{"formula": "amorphous SiO₂ with a surface concentration of 1.4 free –OH sites/nm²", "case": "etch step (*O)3Si(OH) + HF(g) → (*O)2SiF(OH) + *OH (HF breaking the Si-O back bond), four-coordinate Si site, Si-O = 1.62/1.64/1.64/1.66 Å in the initial state, 1.64 Å bond dissociates, 1.45 nm² periodic cell", "xc": "transition-state theory on HSE06-D3(BJ)//r2SCAN+rVV10", "remark": "r2SCAN+rVV10 missed its lab check on barriers; one patch of a glass that a learned potential made; one site of one small amorphous model; the surface is metastable, as it has a lower form", "log10 reaction rate (s⁻¹ per free site, from gas, 1 Torr, 25 °C)": -8.7, "log10 reaction rate (s⁻¹ per free site, from gas, 1 Torr, 250 °C)": -4.2, "log10 reaction rate (s⁻¹ per free site, from gas, 1 Torr, 600 °C)": -1.7}
{"formula": "H/Si(100)-(2×1) with H-Si-Si-H dimers", "case": "etch step (*Si)2(*SiH)Si(OCH3) + H2O(g) → (*Si)2Si(OCH3)(OH) + *SiH2 (H2O breaking the Si-Si dimer bond), 1.18 nm² supercell", "xc": "transition-state theory on HSE06-D3(BJ)//r2SCAN+rVV10 with a ωB97M-V cluster correction", "remark": "r2SCAN+rVV10 missed its lab check on barriers", "log10 reaction rate (s⁻¹ per free site, from gas, 1 Torr, 25 °C)": -16.2, "log10 reaction rate (s⁻¹ per free site, from gas, 1 Torr, 250 °C)": -8.2, "log10 reaction rate (s⁻¹ per free site, from gas, 1 Torr, 600 °C)": -3.8, "log10 of the elementary-step rate constant in s⁻¹ from the adsorbed state at T = 25 °C": -10.8, "log10 of the elementary-step rate constant in s⁻¹ from the adsorbed state at T = 250 °C": -1.0, "log10 of the elementary-step rate constant in s⁻¹ from the adsorbed state at T = 600 °C": 4.2}